Simulation summary

Crystal & Symmetry & System & Theory & Remark & Result \\
\hline
SrNi2Ge2 & I4/mmm & (101) slab, 11.5 Å slab & HISS & - & D(E) averaged from about 0.2 eV below to about 0.2 eV above EF 0.417 states/eV per atom \\
T′-lanthanum copper oxide & - & point defect Br_O (4-fold site), 25% Br substitution & PBEsol & doubtful & lattice constant c 14.81 Å \\
MgZn2S2Te & Imm2 & (100) surface, 10.0 Å film & HSE12 & - & EA 3.03 eV \\
ZrAu2Ga & Fm-3m & point defect Cu_Au, 1 out of 16 & HSE06 & - & D(E) averaged from about 0.4 eV below to about 0.4 eV above EF 0.267 states/eV per atom \\
LaRuAsO & P4/nmm & - & r2SCAN & - & D(E) averaged from about 0.4 eV below to about 0.4 eV above EF 0.291 states/eV per atom \\
La3Co7Ga2 & C2/m & point defect Hg_Ga, 1 out of 6 & PET-OMat-S (machine-learned potential) & - & energy of substitution 1.61 eV \\
La2Cu4Ge3As & P4mm & Bi substituting for Ge (site 1 of 3), 1 in 9 & HSE06 & - & energy of substitution 0.87 eV \\
Co3Ni & Pmmn & - & SevenNet-0 (machine-learned potential) & - & heat of formation 0.02 eV atom⁻¹ \\
Mg2AuGa2 & C2/m & Hg substituting for Au, 1 in 6 & r2SCAN & - & D(E) averaged from about 0.4 eV below to about 0.4 eV above EF 0.283 states/eV per atom \\
WAl & P4/nmm & (110) slab, 11.5 Å slab & rev-vdW-DF2 & doubtful: it includes the strain energy of another functional's geometry & surface formation energy 2.19 J m-2 \\
ScAgGa & - & (100)-oriented film, thickness ≈ 9 Å, indexed as {11-20} in the underlying hexagonal cell, Au substituted for the outermost Ag & r2SCAN & - & D(E) averaged from about 0.2 eV below to about 0.2 eV above EF 0.649 states/eV per atom \\
zincblende Si0.5Ge0.5 & F-43m & point defect Au_Si, 6.25% Au substitution & DD-PBE0 & doubtful: a hybrid seldom loses a moment, so this one has probably kept a false state from its start & calculated ε(lowest unoccupied) − ε(highest occupied) 0.000 eV; net μ_spin per cell 0.000 μB; largest single-site spin moment (m_max) 0.000 μB \\